First-principles data

crystal & space group & case & theory & remark & result & experiment \\
\hline
CoNiCu & I4mm & - & EAM (force field) & - & V/N 11.3 Å³ per atom & - \\
orthorhombic C2 Ge2 Hf1 Si3 & Cmm2 & - & AM05 & doubtful: it includes the strain energy of another functional's geometry & ΔHf 0.19 eV atom⁻¹ & - \\
Li3Ag3Sn2 & Pmm2 & - & PET-OMAD-S (machine-learned potential) & - & V/N 17.3 Å³ per atom & - \\
4H-Ge & - & starting from the P63/mmc structure & GFN1-xTB (tight binding) & - & polycrystalline shear modulus in the Voigt-Reuss-Hill approximation 30.67 GPa; aggregate Young's modulus Y (VRH) 80.23 GPa; elastic stiffness constant C11 113.0 GPa; elastic stiffness constant C12 54.08 GPa; elastic stiffness constant C13 42.54 GPa; elastic stiffness constant C33 122.7 GPa & Ge (Fd-3m): shear modulus = 54.5 GPa (isotropic aggregate from single-crystal elastic data), Young's modulus = 128 GPa \\
rhombohedral Al2 Bi1 La1 O6 & R32 & - & r2SCAN+D3(BJ) & - & computed electronic band gap 3.19 eV & - \\
MgHgH3F & Amm2 & at 4 GPa & GLLB-SC & - & computed electronic band gap 1.29 eV & - \\
monoclinic Ge1 Ni1 Pt1 Si1 & Pm & at p = 7.5 GPa & DFT (LDA) & - & V/N 13.3 Å³ per atom & - \\
monoclinic ordered W₀.₅Mo₀.₅Te₂ & P2₁/m & uniaxial strain ∥ [010]: -3.6%, transverse dimensions constant & RPBE & - & density of states within about 0.4 eV of the Fermi energy 0.310 states/eV per atom & - \\
rhombohedral Ag1 Cu1 Ni4 Sn2 & R3̄m & (0001) in-plane biaxial strain of +0.8% & DFT-PBE & - & computed electronic band gap 0.00 eV & - \\
hexagonal Bi1 Nb1 Se4 & P6̄m2 & - & r2SCAN+rVV10 & - & density of states within about 0.2 eV of the Fermi energy 0.807 states/eV per atom & - \\
B-α CsSnI₃ & - & uniaxially strained by +1.6% along [001] & hybrid DFT (HSE06) & - & computed minimum direct band gap 0.772 eV & - \\
tetragonal As1 La2 N1 & P4/mmm & - & PET-OMat-S (machine-learned potential) & - & ΔHf -1.10 eV atom⁻¹ & - \\